| Formula | Symmetry | System | Functional | Remark | Result |
|---|---|---|---|---|---|
| a-InGaZnO4 at a low density of 5.53 g/cm³ | - | In atom (bonded to 5 O at 2.03 to 2.25 Å), defect-free, quenched sample 6 | HSE06 on r²SCAN geometries | such values missed their lab check, which had only other elements; a learned potential made the glass | quadrupole coupling C_Q of ¹¹⁵In -242 MHz |
| bare bixbyite In2O3(111) | - | reaction Hf(NMe2)4 → Hf(NMe2)3* + NMe2* (dissociative adsorption), 1.78 nm² cell | rev-vdW-DF2//r²SCAN+rVV10 | not checked against measurements | adsorption energy before reaction (negative if bound) -2.63 eV |
| bare C54 TiSi2(001) surface | - | inhibitor layer of aniline (bound by aniline → C6H6N* + H*), 1.57 nm² cell | optB88-vdW//r²SCAN+rVV10 | r2SCAN+rVV10 missed its lab check on layers' densities and losses; its electronic state is in doubt; the full layer is bonded otherwise than a lone molecule; the slab has a lower form | reaction energy per added molecule (from 4.5 to 5.1 per nm²) -0.71 eV |
| interstitial O in amorphous In-Ga-Zn oxide (In:Ga:Zn = 1:2:1) | - | at a site where it rests at charge 0 as a peroxide ion, with O bonded to Ga at 1.93 Å, Zn at 2.11 Å, and O bonded to Ga at 1.93 Å, In at 2.23 Å | r²SCAN | a learned potential made the glass; not checked against measurements, and a related check on crystals missed; a single hole may be bound too weakly; one site in one model | transition level below conduction band (0/-1) 0.93 eV; transition level below conduction band (-1/-2) 0.93 eV; transition level above valence band (0/-1) 0.70 eV; transition level above valence band (-1/-2) 0.70 eV |
| fcc Rh(001)/Rh(001) interface with 6.9 × 10¹⁴ Cl atoms/cm² between the two sides | - | listed from the bottom up, close-packed rows parallel | PBEsol + Landauer transport | the same calculation in r2SCAN missed its lab check on sharp joins of pure metals; an idealized interface | specific resistance 0.522 fΩ m²; mean electron reflection probability 55.2 %; Landauer conductance per area 1.056 ×10¹⁵ S/m² |
| the gas-phase dissociation OsO2F⁻ → OsOF⁻ + O | - | - | ωB97M-V//ωB97X-D3(BJ) | not checked against measurements | dissociation energy at 0 K 5.81 eV |
| isolated Ti⁰–V⁰ atom pair | - | lowest electronic state found, relative to the separate atoms | scalar-relativistic PBE0 | not checked against measurements | interaction energy (1.8 Å apart) -1.045 eV |
| Ga-Zn-O in the amorphous phase (Ga:Zn at. ratio 1:1) | - | Zn atom (neighbours O at 1.95, 2.05 and 2.15 Å; H at 1.56 Å; nearest metal Ga at 3.05 Å; 1.56 Å from the defect) at an O vacancy holding two H (charge 0; as two H on metals; the missing O was bonded to 2 Ga and 2 Zn; nearest metals Ga at 1.9 Å, Zn at 2.3 Å, Zn at 2.7 Å, Zn at 3.0 Å and Ga at 3.0 Å) | r²SCAN | such values missed their lab check; a learned potential made the glass | quadrupole coupling C_Q of ⁶⁷Zn 30.6 MHz; field-gradient asymmetry η 0.77 |
| zinc-blende GeSi | F-43m | C on Ge's site, with the pure elements as reservoirs | r²SCAN with HSE06 band edges | not checked against measurements | formation energy with Fermi level in mid gap 1.75 eV; most stable charge with Fermi level in mid gap 0.00 e |
| electron-attachment-induced dissociation of gaseous AgS into Ag⁻ and a neutral sulfur atom | - | - | CCSD(T)//ωB97X-D3(BJ) | not checked against measurements | thermochemical threshold energy at 0 K 0.94 eV |
| a free-standing (-111) film of 5 cation layers cut from monoclinic (P21/c) ZrO2 | - | with 4 × (O replaced by 2 F) on each face per 44 Å² cell | r²SCAN+rVV10 | not checked against measurements | change from the bulk in the spacing between cation layers 1 and 2 (counted from the surface, mean of both faces) 5.2 %; change from the bulk in the spacing between cation layers 2 and 3 (counted from the surface, mean of both faces) 0.1 % |
| single Sn atom adsorbed on clean AlN(10-10) | - | unreacted with the surface | GGA-PBEsol | the same calculation in r2SCAN+rVV10 missed its lab check; the program warned about an electronic state | binding energy against the free atom (positive if bound) 3.00 eV |